compound & symmetry & theory & remark & birefringence Δn \\
\hline
BaSm2ZnO5 (barium samarium zinc oxide) & Pnma, orthorhombic & r²SCAN & of the electrons alone, at long wavelengths & 0.0279 \\
BaTi4O9 (barium titanium oxide) & Pmmn, orthorhombic & r²SCAN & of the electrons alone, at long wavelengths & 0.0692 \\
ZnBa2Si2O7 & C2/c, monoclinic & r²SCAN & of the electrons alone, at long wavelengths & 0.0237 \\